First-principles data

Crystal; Theory; Remark; 298 K reaction enthalpy [eV]
reaction WOCl4(g) + 3 HCOOH(g) → W(s) + 3 CO2(g) + 4 HCl(g) + H2O(g); ωB97M(2) with measured sublimation enthalpies; the same calculation in ωB97M-V missed its lab check; 0.54
the reaction Al(C2H5)3(g) + 1/3 [CuCl]3(g) → Cu(s) + Al(C2H5)2Cl(g) + 1/2 C2H4(g) + 1/2 C2H6(g); ωB97M(2) with measured sublimation enthalpies; the same calculation in ωB97M-V missed its lab check; -1.04
the reaction CoCp2(g) → Co(s) + 5/3 C6H6(g); ωB97M-V with measured sublimation enthalpies; this method missed its lab check; -2.13
reaction 1/2 [RhCl(CO)2]2(g) + 1/12 B2H6(g) → Rh(s) + 1/6 BCl3(g) + 2 CO(g) + 1/2 HCl(g); ωB97M-V with measured sublimation enthalpies; this method missed its lab check; 0.32